Simulation summary

We ran r2SCAN+SOC on Ti3FeIr2(110) surface (space group No. 123) (thickness t = 4.1 Å) and found that its WF is 4.22 eV.

When TlTaF6(001) surface (space group No. 225) (thickness t = 9.4 Å) is calculated with HISS, the electron affinity is 2.29 eV.

We ran PBEsol on the (010) surface of CsTlCu2Cl4 (space group I222) (11.9 Å film) and found that its calculated minimum vertical band gap is 2.871 eV.

When HfW2MoSi7As (space group No. 38) (near configuration) is calculated with r2SCAN-L (remark: doubtful: it includes the strain energy of another functional's geometry), the binding energy Eb of the defect pair (negative for attraction) is 0.003 eV.